Simulation summary

HSE06 run on Bi1.467Sb0.533Te3 (#166), random alloy finished: band gap from the valence band maximum to the conduction band edge near k = (0, 0.07, 1.04) = 0.92 eV, Eg to the CB edge at the BZ-boundary k-point (0.5, 0, 0.5) = 1.01 eV, band gap from the valence band maximum to the conduction band edge near k = (0.07, 0.07, 0) = 1.03 eV, band gap from the valence band maximum to the conduction band edge near k = (0.23, 0, 0.8) = 1.11 eV
HSE06 run on Zn0.125Mg0.875GeAs2 (#122), random alloy finished: Eg to the CB edge at the BZ-boundary k-point (0.5, 0.5, 0) = 1.74 eV